Calculated properties

| crystal | case | functional | remark | result |
|---|---|---|---|---|
| Ti-doped Zn2SnO4 (P4122), 6.25% Ti_Zn, 1.5×10²¹ cm⁻³ | ordered array of neutral impurities, 6 nearest-neighbor O, pure host's r2SCAN lattice, local symmetry 2, spin-orbit coupling neglected | TASK on r²SCAN geometries | not checked against measurements; the Fermi level is uncertain | Fermi level above the conduction band edge 1.252 eV |
| hexagonal InN (P63mc) in which Ge substitutes for 1.39% of the In (dopant concentration 4.5×10²⁰ cm⁻³) | periodically repeated neutral dopants, lattice constants fixed at the undoped r2SCAN values, no SOC | LAK on r²SCAN geometries | not checked against measurements | Fermi level above the conduction band edge (undoped host with as many electrons in jellium) 1.181 eV |
| diamond (Fd-3m) with Sb on 3.12% of the C sites (5.5×10²¹ cm⁻³) | periodic array of neutral dopants, at the undoped r2SCAN lattice, no spin-orbit coupling | r²SCAN | not checked against measurements | Fermi level above the conduction band edge (undoped host with as many electrons in rigid bands) 0.642 eV; density of states at the Fermi level (undoped host with as many electrons in rigid bands) 1.5e+22 per eV per cm³ |
| Ta-doped Zn2SnO4 (P4122), 25% Ta_Sn, 3.1×10²¹ cm⁻³ | periodically repeated neutral dopants, lattice constants fixed at the undoped r2SCAN values, no SOC | r²SCAN | not checked against measurements | Fermi level above the conduction band edge (undoped host with as many electrons in rigid bands) 1.912 eV; density of states at the Fermi level (undoped host with as many electrons in rigid bands) 3.6e+21 per eV per cm³ |